pair of neutral Sc and Y atoms in vacuum, lowest-energy state found, with respect to the isolated atoms
functional: scalar-relativistic Hartree-Fock
remark: not checked against measurements
pair potential V(r) at r = 0.25 Å: 8728.9 eV
pair potential V(r) at r = 0.3 Å: 5756.7 eV
pair potential V(r) at r = 0.35 Å: 4005.4 eV
pair potential V(r) at r = 0.4 Å: 2753.9 eV
pair potential V(r) at r = 0.45 Å: 1957.4 eV
pair potential V(r) at r = 0.5 Å: 1440.2 eV

an isolated pair of neutral C and Al atoms, lowest electronic state found, relative to the separate atoms
functional: scalar-relativistic MP2
remark: not checked against measurements
pair potential V(r) at r = 0.3 Å: 867.6 eV
pair potential V(r) at r = 0.35 Å: 609.0 eV
pair potential V(r) at r = 0.4 Å: 434.4 eV
pair potential V(r) at r = 0.45 Å: 314.8 eV
pair potential V(r) at r = 0.5 Å: 232.0 eV
pair potential V(r) at r = 0.6 Å: 132.9 eV

pair of neutral As and I atoms in vacuum, lowest-energy state found, with respect to the isolated atoms
functional: scalar-relativistic CCSD(T)
remark: not checked against measurements
pair potential V(r) at r = 2.4 Å: -2.065 eV

pair of neutral Ca and Os atoms in vacuum, lowest-energy state found, with respect to the isolated atoms
functional: scalar-relativistic Hartree-Fock
remark: not checked against measurements
pair potential V(r) at r = 0.3 Å: 8656.4 eV
pair potential V(r) at r = 0.35 Å: 5795.8 eV
pair potential V(r) at r = 0.4 Å: 3986.0 eV
pair potential V(r) at r = 0.45 Å: 2798.9 eV
pair potential V(r) at r = 0.5 Å: 2015.6 eV
pair potential V(r) at r = 0.6 Å: 1118.2 eV

pair of neutral Ga and Sb atoms in vacuum, lowest-energy state found, with respect to the isolated atoms
functional: scalar-relativistic CCSD(T)
remark: not checked against measurements
pair potential V(r) at r = 1.4 Å: 27.59 eV
pair potential V(r) at r = 1.5 Å: 17.60 eV
pair potential V(r) at r = 1.6 Å: 10.99 eV
pair potential V(r) at r = 1.8 Å: 3.657 eV
pair potential V(r) at r = 2 Å: 0.526 eV
pair potential V(r) at r = 2.2 Å: -0.781 eV

an isolated pair of neutral Zr and Ag atoms, lowest electronic state found, relative to the separate atoms
functional: scalar-relativistic PBE0
remark: not checked against measurements
pair potential V(r) at r = 1.3 Å: 52.58 eV
pair potential V(r) at r = 1.4 Å: 34.08 eV
pair potential V(r) at r = 1.5 Å: 22.09 eV
pair potential V(r) at r = 1.6 Å: 14.24 eV
pair potential V(r) at r = 1.8 Å: 5.669 eV
pair potential V(r) at r = 2 Å: 1.634 eV

an isolated pair of neutral V and Y atoms, lowest electronic state found, relative to the separate atoms
functional: scalar-relativistic MP2
remark: not checked against measurements
pair potential V(r) at r = 2.2 Å: -0.307 eV

pair of neutral Ca and Y atoms in vacuum, lowest-energy state found, with respect to the isolated atoms
functional: scalar-relativistic Hartree-Fock
remark: not checked against measurements
pair potential V(r) at r = 1.2 Å: 68.73 eV
pair potential V(r) at r = 1.3 Å: 48.76 eV
pair potential V(r) at r = 1.4 Å: 35.03 eV
pair potential V(r) at r = 1.5 Å: 25.41 eV
pair potential V(r) at r = 1.6 Å: 18.55 eV
pair potential V(r) at r = 1.8 Å: 10.00 eV

pair of neutral H and Os atoms in vacuum, lowest-energy state found, with respect to the isolated atoms
functional: scalar-relativistic Hartree-Fock
remark: not checked against measurements; lacks spin-orbit coupling, which matters here
pair potential V(r) at r = 0.45 Å: 181.2 eV
pair potential V(r) at r = 0.5 Å: 133.0 eV
pair potential V(r) at r = 0.6 Å: 74.04 eV
pair potential V(r) at r = 0.7 Å: 42.52 eV
pair potential V(r) at r = 0.8 Å: 24.75 eV
pair potential V(r) at r = 0.9 Å: 14.27 eV

pair of neutral Ni and I atoms in vacuum, lowest-energy state found, with respect to the isolated atoms
functional: scalar-relativistic r2SCAN
remark: not checked against measurements
pair potential V(r) at r = 0.7 Å: 687.4 eV
pair potential V(r) at r = 0.8 Å: 420.3 eV
pair potential V(r) at r = 0.9 Å: 256.6 eV
pair potential V(r) at r = 1 Å: 155.5 eV
pair potential V(r) at r = 1.1 Å: 95.53 eV
pair potential V(r) at r = 1.2 Å: 59.84 eV

pair of neutral Zr and Os atoms in vacuum, lowest-energy state found, with respect to the isolated atoms
functional: scalar-relativistic r2SCAN
remark: not checked against measurements
pair potential V(r) at r = 0.8 Å: 626.1 eV
pair potential V(r) at r = 0.9 Å: 372.0 eV
pair potential V(r) at r = 1 Å: 221.8 eV

pair of neutral Ne and Zr atoms in vacuum, lowest-energy state found, with respect to the isolated atoms
functional: scalar-relativistic MP2
remark: not checked against measurements
pair potential V(r) at r = 1.5 Å: 8.708 eV
pair potential V(r) at r = 1.6 Å: 5.872 eV
pair potential V(r) at r = 1.8 Å: 2.586 eV
pair potential V(r) at r = 2 Å: 1.290 eV
pair potential V(r) at r = 2.2 Å: 0.744 eV
pair potential V(r) at r = 2.4 Å: 0.477 eV